Simulation summary

crystal  space group  case  theory  remark  result  measured
MoIr2  Cmcm  -  MACE-MPA-0 (machine-learned potential)  -  volume 14.7 Å³ per atom  -
tetragonal Au2IrIn3  P4/mmm, #123  -  MACE-MPA-0 (machine-learned potential)  doubtful: it relaxed to a cell whose proportions differ from the given one's by over 8%  formation energy -0.06 eV per atom  -
Mg2Cd3S4Se  Imm2  -  PET-OMAD-S (machine-learned potential)  -  volume 24.5 Å³ per atom  -
BaSr2O3  Immm  -  HSE06  -  formation energy -2.51 eV per atom  -
cubic Cu4IrTi  F-43m, #216  -  r2SCAN+rVV10  -  volume 12.4 Å³ per atom  -
hexagonal VLiTe2  P63/mmc, #194  -  LDA  -  theoretical band gap 0.41 eV  -
CrNi5  Cmmm  -  HSEsol  doubtful: the cell isn't fully relaxed  volume 11.1 Å³ per atom  -
C40 VSi2  P6422  -  HSE06  doubtful: it includes the strain energy of another functional's geometry  formation energy -0.54 eV per atom  formation enthalpy -30 kcal/mol (298 K)
tetragonal InAgSb  P4/nmm, #129  -  OFR2  -  density of states within about 0.2 eV of the Fermi level 0.422 states/eV per atom  -
rhombohedral BiFrF6  R-3, #148  -  PET-MAD-S 1.6 (machine-learned potential)  -  formation energy -2.44 eV per atom  -
tetragonal WZn2CuAs4  I-42m, #121  -  r2SCAN  -  volume 22.2 Å³ per atom  -
Cs2KRbAu4Se4  Imm2  +2% uniaxial strain along [100], other dimensions held  optB86b-vdW  -  theoretical smallest direct gap 1.922 eV  -